Computed values

Ir(hfac)(CO)2 adsorbed on Ir(111) precovered with 7.4 Si per nm² (1.61 nm² cell, hfac: hexafluoroacetylacetonate) was studied in RPBE//rev-vdW-DF2 (remark: the same calculation in rev-vdW-DF2 missed its lab check on clean surfaces; the surface itself rearranges), where its adsorption energy (negative if bound) equals -1.25 eV and its change in adsorption energy from the clean surface (positive if weaker) equals -1.18 eV.

the reaction MoH(Cp)* → Mo(Cp)* + H* on Si-terminated Mo5Si3(110) was studied in rev-vdW-DF2, where its Mo-H distance in the transition state (breaking bond) equals 2.15 Å, its magnitude of the transition state's imaginary frequency (rigid slab) equals 413 cm-1, its net Bader charge on the adsorbate in the transition state equals -0.01 e and its zero-point correction to the forward barrier equals -0.06 eV.

A C atom (in C6H19BHfN3O2; bonded to 3 H and N; one of 6 alike) of the adsorbed product of the step B-O-H* + Hf(NMe2)4 → B-O-Hf(NMe2)3* + HNMe2 (earlier: BCl3 binds at O-H and loses Cl as HCl, then H2O replaces the grafted group's Cl with OH, releasing HCl (twice)) on hydroxylated α-cristobalite SiO₂(101) (single silanols, 4.9 OH/nm²) (areal coverage of 0.61 per square nanometer) was studied in r2SCAN ΔSCF on r2SCAN+rVV10 geometries (remark: not checked against measurements; the product may have lower forms), where its core-level C 1s binding-energy shift (relative to C bonded to 3 H and N in gaseous Hf(NMe2)4, a mean over 8 such atoms) equals -0.16 eV, its initial-state part of the C 1s shift (relative to C bonded to 3 H and N in gaseous Hf(NMe2)4, a mean over 8 such atoms) equals 0.31 eV and its final-state (screening) part of the C 1s shift (relative to C bonded to 3 H and N in gaseous Hf(NMe2)4, a mean over 8 such atoms) equals -0.47 eV.

tetragonal (P42/nmc) HfO₂ with S on 3.12% of the anion sites (Hf₃₂O₆₂S₂ supercell, zero stress) was studied in r2SCAN+rVV10 (remark: this method missed its lab check; the tetragonal cell is distorted, and is tetragonal only on average), where its energy relative to the polar Pca21 phase equals 60.3 meV per formula unit.

chlorine transfer from SiCl₂CH₃* to the Sc/Si-terminated ScSi(010) surface (c < a < b axis convention) to give SiClCH₃* and Cl* was studied in RPBE//rev-vdW-DF2 (remark: no saddle was found on the path; a reactant or product has no intact minimum; further bonds break past the saddle), where its energy of the proposed path's top above the adsorbed reactant equals 0.00 eV.

monoclinic (P21/c) HfO2 with Ho on 6.25% of the cation sites and compensating vacancies on 1.56% of the O sites (stress-free, one quasi-random Hf30Ho2O63 cell) was studied in r2SCAN+rVV10, where its mean Born effective charge of Ho equals 3.87 e, its mean Born effective charge of Hf equals 5.10 e and its mean Born effective charge of O equals -2.55 e.

An In atom (with a share of the trapped electrons; neighbours O at 2.06, 2.12, 2.18 and 2.38 Å; nearest metal In at 2.71 Å; 3.91 Å from the defect) at interstitial H (charge -1; as a hydroxyl; nearest metals In at 2.4 Å, Ga at 2.6 Å, In at 2.6 Å, In at 2.7 Å and In at 2.8 Å) in non-crystalline In-Ga oxide of metal composition In:Ga = 3:1 was studied in DFT (r2SCAN) (remark: such values missed their lab check, which had only other elements; a learned potential made the glass; it may ionize in a larger cell; metals trap two of the electrons, and in HSE06 such forms are almost never as stable as charge +1), where its quadrupole coupling C_Q of ¹¹⁵In equals -247 MHz and its field-gradient asymmetry η equals 0.36.

Within rev-vdW-DF2, the band of the bend of NH bonded to two Si (mixed with the antisymmetric Si-N stretch of NH bonded to two Si; 2 modes per cell) at the reacting site after the step O-H* + HfCl4 → O-HfCl3* + HCl on β-Si3N4(0001) with 6.0 OH and 6.0 NH per nm² (1.5 nm² cell) (remark: not checked against measurements; the product may have lower forms) is found to have an infrared intensity (per cell, field normal to the surface) of 22 km/mol.